DFT results

monoclinic zirconium dioxide in P21/c, monoclinic, Nb incorporated on the Zr sublattice next to Sr incorporated on the Zr sublattice, charge 0, spin 1/2, about C1 symmetry, nucleus: Sr with 7 O at 2.34 to 2.47 Å, part of the defect, 2.38 Å from the atom with the most spin
functional: r²SCAN on HSE06 geometries
remark: this charge is never the stable one
net spin within the atom's Voronoi cell: 0.017 electrons

α-cristobalite SiO2(101) slab bearing 4.9 single silanols (≡Si-OH) per square nanometer of surface, band of the O-H stretch of weakly hydrogen-bonded OH bonded to Si (4 modes per cell) at the reacting site before the step O-MoOCl3* + H → O-MoOCl2* + HCl (earlier: MoOCl4 binds at O-H and loses Cl as HCl), slab model with a cell area of 1.6 nm²
functional: r²SCAN+rVV10
remark: such values missed their lab check in r2SCAN+rVV10
position of the band's lowest-lying mode in the harmonic approximation: 3740 1/cm
ω_harm (highest mode of the band): 3792 1/cm
harmonic IR band position for out-of-plane polarization: 3783 1/cm
IR frequency in the harmonic approximation, with the E-field along the surface: 3755 1/cm

reaction cyclo[C(CH3)N(CH3)SiHN(CH3)]* → SiHN(C(CH3)(NCH3))(CH3)* on Ni/Si-terminated NiSi(010) (axes b < a < c)
functional: harmonic transition-state theory on rev-vdW-DF2
remark: this method missed its lab check on barriers
log10 of the forward rate coefficient in s⁻¹ at 200 °C: 12.0
log10 of the forward rate coefficient in s⁻¹ at 300 °C: 12.2
log10 of the forward rate coefficient in s⁻¹ at 400 °C: 12.4
log10(k_rev/s⁻¹) at 300 °C: 11.5

single Pb_ad on Si(111) with all top-layer Si atoms singly Cl-terminated
functional: HSE06//r²SCAN+rVV10
remark: the same calculation in r2SCAN+rVV10 missed its lab check on barriers; the program warned about an electronic state
E_d (hopping, easiest direction): 0.406 eV

wurtzite gallium(III) nitride in P63mc, hexagonal, Zn incorporated on the Ga sublattice next to a Ga vacancy, total magnetic moment 2 μB for q = 0 and 3 μB for q = -1, metastable configuration at q = 0
functional: r2SCAN meta-GGA
remark: the same atoms are lower as another defect; may be a broken-symmetry spin state; the spin is unsure; from an extrapolated curve; such barriers missed their lab check, and real ones can be far lower
classical hole trapping barrier from configuration-coordinate potential energy curves, defect charge -1 before capture: 0.01 eV

non-crystalline In–Ga–Zn oxide with [In]:[Ga]:[Zn] = 2:1:3, O atom (neighbours In at 2.00 Å (which has 6 O), In at 2.10 Å (6 O), In at 2.10 Å (5 O); 3.4 Å from the defect) at an O vacancy (charge 0; the missing O was bonded to 2 In and 2 Zn; nearest metals Zn at 1.6 Å, In at 1.7 Å, In at 2.4 Å, Zn at 2.4 Å and Zn at 3.7 Å), broadened by 1 eV, energy scale aligned to the experimental peak of ZnO
functional: r²SCAN with half a core hole
remark: not checked against measurements; a learned potential made the glass
O K-edge absorption cross section at the 1st of 3 peaks: 1.01 Mb
peak absorption cross section at the oxygen K edge (2nd peak out of 3): 0.93 Mb
oxygen K-edge X-ray absorption cross section at peak 3 of 3: 0.46 Mb

HfO2 in Pca21, Sc on Hf's site next to interstitial H, charge -1, spin 1/2, about C1 symmetry, nucleus: Hf with 7 O at 2.03 to 2.27 Å, 4.71 Å from the atom with the most spin
functional: DD-PBE0 on HSE06 geometries
remark: hardly checked against measurements for such a metal; this charge is never the stable one; the electron may be partly the host's own; the orbital term is left out, and may be large; the isotropic part lacks core polarization
Hf-177 isotropic HFCC: 21.0 MHz
axial part (A∥ − A_iso)/2 of the ¹⁷⁷Hf hyperfine tensor: 0.62 MHz

amorphous InGaO_x (In/Ga = 1/5), O atom (neighbours Ga at 1.84 Å (which has 4 O), Ga at 1.85 Å (4 O), Ga at 1.97 Å (5 O); 2.57 Å from the defect) at an O vacancy holding one H (charge +1; as H on metal; the missing O was bonded to 3 Ga; nearest metals Ga at 2.0 Å, Ga at 2.1 Å, Ga at 2.2 Å, In at 3.5 Å and In at 3.7 Å)
functional: HSE06 on r²SCAN geometries
remark: such values missed their lab check; a learned potential made the glass
¹⁷O quadrupolar coupling constant C_Q: 6.26 MHz
asymmetry parameter of the nuclear quadrupole interaction: 0.77

non-crystalline In–Ga–Zn oxide with [In]:[Ga]:[Zn] = 3:1:1, In atom (bonded to 6 O at 2.12 to 2.29 Å), pristine structure from quench run 5
functional: LAK on r²SCAN geometries
remark: such values missed their lab check, which had only other elements; a learned potential made the glass
¹¹⁵In C_Q: -131 MHz

silyl-transfer reaction Ga(CH3)3 + Si2Cl6 → Ga(SiCl3)(CH3)2 + SiCl3CH3 in the gas phase
functional: transition-state theory with Eckart tunneling on ωB97M-V//ωB97X-D3(BJ)
remark: not checked against measurements
log10(k_∞/cm³ molecule⁻¹ s⁻¹) at 100 °C: -31.4
log10(k_∞/cm³ molecule⁻¹ s⁻¹) at 200 °C: -28.1
log10(k_∞/cm³ molecule⁻¹ s⁻¹) at 300 °C: -25.8
log10(k_∞/cm³ molecule⁻¹ s⁻¹) at 400 °C: -24.2

hydrogen-terminated 4H-SiC(0001) with a single Si–H bond on every outermost Si atom, F atom (bonded to Si of the surface; accepting an H bond from F) of reacted F2 (split into F (on Si) and HF (with H from the slab, with no bond to the surface)), surface coverage 1.02 nm⁻²
functional: r²SCAN on r²SCAN+rVV10 geometries
remark: other products may be lower
atoms-in-molecules (AIM) charge on F in the ground state: -0.86 e
F Bader charge (core-hole state, incl. hole charge): -0.05 e
screening electrons gained by the adsorbate with the core hole (Bader count, which overstates charge transfer): 0.17

reaction CH3OH* → CH3* + OH* on Ru(10-15) precovered with 2.2 tmm per nm², 1.35 nm² cell, tmm: trimethylenemethane
functional: harmonic transition-state theory on r²SCAN+rVV10//rev-vdW-DF2
remark: the same calculation in rev-vdW-DF2 missed its lab check on clean surfaces' barriers; the layer has a lower arrangement that the search missed; counts from the reactant's rearranged layer; the search may have missed a lower arrangement of the layer
log10 of the reactive uptake coefficient at 300 °C, excluding site blocking by the layer: -8.4

aqueous species Ge(C9H6NO)(OH)5²⁻, octahedral, singlet, ligand bound by 1 phenolic O; ligand, in any protonation state: 8-hydroxyquinolinate
functional: B3LYP-D4/C-PCM with no outer waters
O–H bond length for the most positively charged H: 0.967 Å
ZPE correction: 515.7 kJ/mol
CN of Ge: 6

amorphous InGaZnO4 (cooled at 270 K/ps), metal with the most spin at an O vacancy holding one H (charge 0; with one electron trapped on metals)
functional: r2SCAN meta-GGA
remark: not checked against measurements; a learned potential made the glass; this method's Ga and In couplings were 30 to 70% too small in two measured radicals; the isotropic part lacks core polarization; such forms are almost never the stable ones; some sites may ionize in a larger cell; some sites aren't minima in HSE06; some sites have a separate and much higher structure than the next lower charge's
a_iso(¹¹⁵In), mean of 15 In sites: 5285 MHz
minimum isotropic ¹¹⁵In hyperfine coupling constant among 15 sites where that atom is In: 2884 MHz
Fermi-contact term of the ¹¹⁵In hyperfine interaction (highest value among 15 sites where that atom is In): 7105 MHz
¹¹⁵In isotropic hyperfine constant a_iso, 1σ over 15 sites where that metal is In: 1358 MHz
isotropic ¹¹⁵In hyperfine coupling, mean over the 5 sites where it's bonded to 3 O: 5373 MHz
isotropic ¹¹⁵In hyperfine coupling, mean over the 6 sites where it's bonded to 4 O: 5893 MHz

TS of the protolysis RuCl4(g) + N2H4(g) → Ru(NH2NH)Cl3(g) + HCl(g), via the spin-singlet route
functional: ωB97X-D3(BJ)
remark: spin-contaminated
modulus of the imaginary frequency ω‡: 903 1/cm
sum of Hirshfeld atomic charges Σq over the fragment from reactant 1: -0.38 e
absolute net spin population of the first-reactant fragment: 0.01

pristine MgO (100) facet, surface Mg atom (bonded to 5 O; 2.2 Å below the adsorbate-free surface's top heavy atom) beside intact adsorbed Mo(CO)6, surface coverage 0.71 nm⁻²
functional: PBEsol ΔSCF on r²SCAN+rVV10 geometries
remark: its lab check passed, but had no case like this; its calibration, in a metal, may not carry over; a bond of the surface opens
Mg 2p3/2 binding energy (referenced to the vacuum level of the adsorbate-free surface, calibrated to one measured line): 53.44 eV